First-principles data

Compound; Space group; Functional; Result
AmSi2O2N2; No. 1; HSE06; theoretical minimum direct band gap 1.51 eV
C11H12ClNO3; P-1; r2SCAN + spin-orbit coupling; "spin-orbit-induced spin splitting in the valence band 0.00 meV; α (VB spin splitting) 0.00 eV Å; conduction band spin-splitting energy 0.00 meV; spin-splitting coefficient αCB 0.00 eV Å"
Mg3(AsO4)2; I-4; r2SCAN; "average QTAIM atomic volume of Mg 4.7 Å³; average QTAIM atomic volume of As 7.4 Å³; average QTAIM atomic volume of O 14.5 Å³"
SnAlTi2; No. 119; r2SCAN; "real part ε1 of the complex permittivity for 633 nm light 2.1; imaginary permittivity ε″ at 633 nm 20"
Sc2La2Ge2C; No. 139; r2SCAN; "ε2 at 3 eV excluding the intraband (Drude) term 10; ε2 at 5 eV excluding the intraband (Drude) term 8.7"
SnIr4La2Sb3; No. 115; r2SCAN; "elastic modulus c11 185 GPa; elastic modulus c12 97.2 GPa; elastic modulus c13 134 GPa; elastic modulus c33 198 GPa; elastic modulus c44 47.9 GPa; elastic modulus c66 29.9 GPa"
Ta4CSe5; No. 12; r2SCAN; "optical absorption per unit volume of a small spherical particle in water between 400 and 700 nm 14 μm²/μm³; optical absorption per unit volume of a small spherical particle in water between 700 and 1350 nm 4.3 μm²/μm³"
Ir2RuMn; No. 139; r2SCAN; "ε2 at 0.5 eV excluding the intraband (Drude) term 110; ε2 at 0.75 eV excluding the intraband (Drude) term 72; ε2 at 1 eV excluding the intraband (Drude) term 61; ε2 at 1.25 eV excluding the intraband (Drude) term 56; ε2 at 1.5 eV excluding the intraband (Drude) term 55; ε2 at 2 eV excluding the intraband (Drude) term 46"
Al8Rh2Ru; No. 71; r2SCAN; "average QTAIM atomic volume of Ru 29.2 Å³; average QTAIM atomic volume of Rh 33.0 Å³; average QTAIM atomic volume of Al 8.3 Å³"
La8CuZn2; C2/m; r2SCAN; "principal EFG component Vzz at the Cu site 1.09 ×10²¹ V/m²; copper electric field gradient (EFG) asymmetry parameter 0.54; Cu NQCC (absolute value) 5.79 MHz; highest Cu NQR frequency 3.03 MHz; principal EFG component Vzz at the Zn site -2.84 ×10²¹ V/m²; zinc electric field gradient (EFG) asymmetry parameter 0.46"
Pt3Fr5N3; No. 189; r2SCAN+rVV10; formation energy per atom -0.21 eV per atom
OsSrO4; No. 57; r2SCAN; formation energy per atom -1.90 eV per atom
ScBaLiBr6; No. 163; HSE06; "theoretical minimum direct band gap 4.75 eV; theoretical band gap in the presence of spin-orbit coupling 4.58 eV; theoretical smallest direct gap including spin–orbit coupling (SOC) 4.58 eV"
In2Ca5; No. 166; r2SCAN; "In 5s electron count per atom (filled states) 1.6; In 5s-band center vs. EF (occupied states) -5.03 eV; In 5p electron count per atom (filled states) 4.1; In 5p-band center vs. EF (occupied states) -0.87 eV"
Co2MnCr; No. 123; r2SCAN; "Cr 3d electron count per atom (filled states) 5.2; Cr 3d-band center vs. EF (occupied states) -2.03 eV; Mn 3d electron count per atom (filled states) 5.7; Mn 3d-band center vs. EF (occupied states) -2.42 eV; Co 3d electron count per atom (filled states) 7.8; Co 3d-band center vs. EF (occupied states) -2.24 eV"
Cs2KCu2Cl6; C2/m; r2SCAN+U+rVV10; "K NQCC (absolute value) 2.48 MHz; highest K NQR frequency 1.26 MHz; principal EFG component Vzz at the Cu site -3.39 ×10²¹ V/m²; copper electric field gradient (EFG) asymmetry parameter 0.41; Cu NQCC (absolute value) 18.0 MHz; highest Cu NQR frequency 9.26 MHz"
Fr2GeS4; No. 12; r2SCAN+rVV10; "convex hull distance ΔE_hull 0.0 meV atom⁻¹; mass per unit volume 4.64 g/cm^3; ΔHf (incl. SOC) -0.975 eV per atom"
CuNi3; No. 62; r2SCAN; "average net Bader charge per Ni atom -0.01 e; average net Bader charge per Cu atom 0.04 e"
USn3; Pm-3m; r2SCAN; maximum integrated spin magnetization within an atomic sphere 2.49 μ_B
Rb3YSc2Te6; C2/m; r2SCAN shifted to the HSE06 gap + spin-orbit coupling; "theoretical excess of the optical onset over the energy gap 0.71 eV; direct-transition absorption onset at α = 10 × 10⁴ cm⁻¹ 2.52 eV; direct optical absorption coefficient α at λ = 589 nm 0.00 per μm; ideal solar cell efficiency for a 0.5 μm thick absorber with direct absorption only 11.4 %"
PuLiKCl6; No. 163; r2SCAN+U; "Li NQCC (absolute value) 0.015 MHz; highest Li NQR frequency 0.008 MHz; principal EFG component Vzz at the Cl site 5.68 ×10²¹ V/m²; chlorine electric field gradient (EFG) asymmetry parameter 0.52; Cl NQCC (absolute value) 11.2 MHz; highest Cl NQR frequency 5.86 MHz"
MnRbO2; No. 2; r2SCAN+U; "elastic modulus c45 -2.8 GPa; elastic modulus c46 0.9 GPa; elastic modulus c56 -1.3 GPa"
Mg2AgSn; P21/m; r2SCAN; "dip position in the reflection spectrum 540 nm; reflectance at the dip 61 %"
Bi2Se3; P21/m; r2SCAN shifted to the HSE06 gap + spin-orbit coupling; "RI at 589 nm (along b) 4.18; index of refraction for 589 nm light polarized perpendicular to the bc-plane 4.30; index of refraction along c at a wavelength of 589 nm 4.75"